{"compound": "Cs2SnF6", "space_group": "P-3m1, No. 164", "method": "AMSET without the carriers' screening of phonons (r2SCAN's bands fitted to HSE06's, with spin-orbit coupling)", "μh (AMSET, 900 K) [cm²/(V s)]": 0.0, "maximum p-type power factor at 900 K from AMSET [μW/(cm K²)]": 0.1, "p-type Seebeck coefficient S (10¹⁹ cm⁻³, 900 K, AMSET) [μV K⁻¹]": 763, "ZT_max (p-type, T = 900 K, κph assumed)": 0.00, "μh (AMSET, 900 K, second-best axis) [cm²/(V s)]": 0.0, "hole POP scattering rate at 900 K (undoped crystal) [per ps]": 6480.2}